First-principles data

crystal  symmetry  system  method  result
NbPdAl  P6_3/mmc, no. 194  -  HSE06 hybrid DFT  bulk modulus 172 GPa
MgGa2S4  P-42m  -  HSE06 hybrid DFT  calculated band gap 3.22 eV
cubic TiAl3  -  -  DFT (PBEsol)  lowest optical phonon at the zone centre (negative if imaginary) 262.4 cm⁻¹
GdSiO  C2/m, no. 12  +1% [11-20] uniaxial strain  DFT (PBEsol)  highest zone-centre vibration of the computed cell 485.3 cm⁻¹; largest spin moment on one atom 6.800 μB; energy relative to the unstrained cell 0.868 meV/atom; uniaxial stress, positive in tension 1.602 GPa
Na2CaPbBr6  R3, no. 146  -  HSE06 hybrid DFT  lattice constant a 7.504 Å; lattice constant c 20.24 Å; density 3.901 g/cm³; mean distance to the nearest neighbour 2.936 Å
Sr2Ir2GaSi  P4mm, no. 99  -  r2SCAN meta-GGA  resistivity times mean free path, ρλ (along c) 21.17 10⁻¹⁶ Ω m²
gamma-Mg2GeO4  -  +2% isotropic strain within the (001) plane  rigid-ion Morse (force field)  energy relative to the unstrained cell 6.245 meV/atom; mean in-plane stress, positive in tension 4.661 GPa
B3PAsSb  P3m1, no. 156  -  DFT (PBEsol)  volume 14.3 Å³ per atom
TiRuIrAl  F-43m, no. 216  -  PET-OMat-S (machine-learned potential)  lowest optical phonon at the zone centre (negative if imaginary) 202.0 cm⁻¹
Al2BP2As  P3m1, no. 156  -  PBEsol+D3(BJ)  calculated band gap 0.99 eV
MgZnSc4O8  R3m, no. 160  -  r2SCAN meta-GGA  density 3.994 g/cm³; mean distance to the nearest neighbour 2.033 Å; lattice constant a 6.203 Å; lattice constant c 14.88 Å; mean distance from the Sc site to its first shell of neighbours 2.089 Å
H4SnNI3  R3, no. 146  -  MACE-MPA-0 (machine-learned potential)  shear modulus (Hill average) 3.86 GPa; Young's modulus (Hill average) 10.17 GPa; elastic constant C11 17.67 GPa; elastic constant C12 10.82 GPa; elastic constant C13 4.88 GPa; elastic constant C33 11.72 GPa